Compound, System, Method, Remark, Result
free pair of neutral hydrogen and magnesium atoms, "lowest electronic state found, head-on collision, by centre-of-mass energy", scalar-relativistic ωB97M-V, not checked against measurements, classical turning point at 1000 eV 0.0999 Å
"freestanding (011)-oriented ZrO2 thin film 8 cation layers thick, cut from the ferroelectric orthorhombic Pca2_1 phase", "polar axis c, 1×2 cell, with 3 × (F⁻ added on the positive face and O replaced by F on the negative face) per 76 Å² cell", PBEsol on r²SCAN+rVV10 geometries, not checked against measurements, bulk energy of the parent phase with respect to monoclinic P21/c bulk 52.3 meV per cation
the gas-phase reaction Si(NHEt)(OMe)3 → SiH(OMe)3 + HN=CHMe, -, CCSD(T)//PBE0-D3(BJ), not checked against measurements, reaction enthalpy ΔHr at T = 298 K 161.0 kJ mol⁻¹
"amorphous Si46N32C26H28 (SiCN:H, [H] = 21 at.%)", "one triplet O2 molecule, at one cell's bottleneck, in a ring of 11 Si, 7 C and 4 N atoms, centred 1.83 Å from the nearest atom of the undisturbed glass, closest contact O to H 1.95 Å, at the transition state", r²SCAN+rVV10, "the glass is a bond-switching model; the search can miss sites where the gas takes an electron or reacts; for the intact gas, which may also react with the glass", q_Bader(molecule) -0.06 e; fraction of the free-molecule spin retained on the molecule 0.97; internuclear distance of the molecule's bond 1.226 Å; largest shift in position of a host atom 0.32 Å; energy cost of deforming the glass 0.20 eV